## rhombohedral barium metatitanate
r2SCAN+rVV10 results
static permittivity that screens a point charge: 46.6

## Cs2CaH4 [I4/mmm, #139]
r2SCAN+rVV10 results
static permittivity that screens a point charge: 7.5